Task: estimate the r2SCAN+rVV10 result for the (102) face of orthorhombic AuPd2Sc in Pmmn, no. 59.
Answer: surface energy 1.74 J/m^2

Task: estimate the the study of doping limits (r2SCAN+rVV10, against HSE06's band edges) result for trigonal ZrSeS in P3m1, no. 156.
Answer: n-type Fermi-level pinning position below the conduction band edge -0.86 eV

Q: What does the study of a defect (r2SCAN, against HSE06's band edges) give for the point defect Sn_i in orthorhombic scandium sesquiselenide in Fddd, no. 70?
A: The ΔEf of the defect at midgap under optimal growth conditions for its formation is 0.64 eV, the midgap interstitial formation energy E_form relative to the elemental phase is 0.64 eV and the mid-gap defect formation energy minimised over sites and allowed chemical potentials is 0.64 eV.

Q: What does r²SCAN give for the point defect Mn_i in orthorhombic Nb14Ba4O23 in Cmmm, no. 65?
A: The single-atom manganese binding energy in the host is -2.75 eV, the excess volume of the cell with one added Mn atom over the pristine cell is 12.3 Å3 and the Mn-induced change in net cell magnetic moment (one atom added) is 3.22 μB.

Q: What does a search for surface states (r2SCAN) give for Cu2MgSnSe4 in I-4 (remark: a learned potential puts a cut that couldn't be used 0.07 J/m² lower)?
A: The semilocal-DFT surface bandgap is 0.00 eV.

Task: estimate the r²SCAN result for tetragonal Hf2RbN3 in I4/mmm, no. 139.
Answer: formation energy from the elements -1.54 eV per atom

Q: What does r²SCAN give for monoclinic BeGd2EuO5 in P21/c, no. 14 (remark: the magnetic order is undecided)?
A: The max. atomic moment is 6.86 μB, the saturation magnetic polarisation Js is 0.75 T and the magnetic energy difference ΔE = E_other − EFM (lowest-energy other order) is -4 meV per magnetic atom.

Task: estimate the r2SCAN+rVV10 result for triclinic Cu3Y7Te12 in P1, no. 1 (remark: another defect is cheaper).
Answer: lowest antisite pair formation energy 1.06 eV

Task: estimate the RPBE result for the (110) face of cubic Rh2MgSb in Fm-3m, no. 225.
Answer: adsorption energy of CO calculated with the RPBE functional -1.30 eV

Q: What does r²SCAN give for rocksalt praseodymium monobismuthide?
A: The bulk elastic modulus is 54 GPa.

Q: What does HSE06+D3 give for orthorhombic InRbTe in Pnma, no. 62?
A: The theoretical direct band gap is 1.64 eV, the theoretical energy gap including spin-orbit interaction is 1.08 eV, the volumetric mass density is 4.93 g/cm^3 and the energy relative to the most stable decomposition products is 115 meV/atom.

Task: estimate the r²SCAN result for t-triiron boride in I-4, no. 82.
Answer: average volume per atom 9.9 Å³ per atom